First-principles data

According to r²SCAN+D3(BJ)-ATM, a Nb-for-Ga substitution (site 2 of 2) in beta-gallium(III) selenide (Cc) (substituted fraction x = 1/12) has a substitution energy of 1.08 eV.

According to HISS, TlFeSe2 (C2/m) (remark: not the ground state; doubtful) has a calculated E_gap of 0.00 eV. Measurements on it find a band gap of 0.68 eV (electrical conductivity vs temperature).

At the LDA level, a Li-for-In substitution in rocksalt indium monoselenide (Fm3̄m) (substituted fraction x = 1/16) shows an electronic DOS in a window of about ±0.4 eV centered on the Fermi energy of 0.403 states/eV per atom.

At the r2SCAN level, orthorhombic Al₂CuPtRu₂ (Cmmm) shows an electronic DOS in a window of about ±0.4 eV centered on the Fermi energy of 0.747 states/eV per atom.

At the SCAN level, AlB2-type tungsten diboride shows an electronic DOS in a window of about ±0.4 eV centered on the Fermi energy of 0.441 states/eV per atom.

According to r2SCAN, the (100) surface of Au5Ag (Cmmm) (12.4 Å film) has a γ_surf of 1.05 J/m^2.

At the PBEsol level, the (100) surface of tetragonal RuCaB (P4/nmm) (9.9 Å thick film) shows a γ_surf of 1.46 J/m^2.

At the MACE-MPA-0+D3(BJ) (machine-learned potential) level, monoclinic ThCaI₆ (C2/m) shows a VRH shear modulus G of 8.70 GPa, a Young's modulus (Voigt–Reuss–Hill average) of 21.69 GPa and a Poisson's ratio νH in the Hill approximation of 0.247.

At the PET-OMat-S (machine-learned potential) level, the (110) surface of cubic AlPtRhMn (F4̄3m) (4.3 Å thick film) shows a γ_surf of 1.59 J/m^2.

At the PBEsol level, Pb substituting for Cu in CuO (P42/mmc) (25% Pb) shows an electronic DOS in a window of about ±0.4 eV centered on the Fermi energy of 0.470 states/eV per atom.

At the HSE06 level, Sn substituting for Al (3-fold site) in BaSr4InAl5 (P-6m2) (1 in 20) (remark: doubtful: it includes the strain energy of another functional's geometry) shows a substitution energy of -0.84 eV.

According to mBEEF, a (10-10) film of Sc3NiAl3Si2 (about 11 Å thick (on the ordered crystal's own axes), with Ti for the outermost Sc) has an electronic DOS in a window of about ±0.2 eV centered on the Fermi energy of 0.534 states/eV per atom.